Computed values

cubic MnCl2 (Fd-3m, no. 227), (210) facet / r2SCAN+U+rVV10 / surface energy σ 0.43 J/m^2
orthorhombic Bi2O2S (Pnnm, no. 58) / r2SCAN+rVV10 / calculated density 9.09 g/cc / signed distance to the hull of all other phases (positive above) -45 meV/atom / E_coh per atom 3.89 eV/atom
Na3MgP (P4/nmm) / r2SCAN meta-GGA / K0 15 GPa
trigonal Pt2Se3S (P-3m1, no. 164) / r2SCAN+rVV10 / heat of formation -0.43 eV/atom
orthorhombic CaTaSi4C2N5 (Cmc2_1, no. 36) / r2SCAN meta-GGA / total magnetic moment per atom 0.00 μ_B/atom
Sc2PdB3C3Bi (R3) / r2SCAN meta-GGA / computed band gap Eg 0.06 eV
orthorhombic BeSiN2 (Pna21) / HSE06 hybrid DFT / computed min. direct gap 6.66 eV / calculated density 3.26 g/cc / signed distance to the hull of all other phases (positive above) -140 meV/atom; vs lab value: density 3.24 g/cm³ (298 K, X-ray)
rhombohedral Mg7Se4S3 (R-3, no. 148), temperature: 300 / Boltzmann equation in PET-MAD, on a structure that the potential relaxed and DFT didn't / directionally averaged lattice contribution to the thermal conductivity at 300 K (MLFF + BTE) 3.00 W/m-K / BTE-calculated κ_latt in the direction of easiest heat flow at 300 K (ML interatomic potential) 3.11 W/m-K / lattice thermal conductivity along the least conductive direction at 300 K (BTE, machine-learned potential) 2.95 W/m-K / κL,max/κL,min at 300 K (MLIP, BTE) 1.05 / κL,avg (300 K, isotopically pure, BTE, MLIP) 3.03 W/m-K / average phonon linewidth as a percentage of frequency at 300 K from a BTE calculation with a machine learning potential (MLP) 3.07 %
Ge3TeSe2 (P3m1) / HSE06+D3 / volume 24.3 Å³ per atom
orthorhombic HfZr2Ta2O11 (Pnma, no. 62) / r2SCAN meta-GGA / K0 227 GPa
orthorhombic LaCdScO4 (Pnma, no. 62) / r2SCAN with independent particles and HSE06's gap / Abbe no. 34.2
Mn2CoB (Pnma) / r2SCAN meta-GGA / total magnetic moment per atom 0.31 μ_B/atom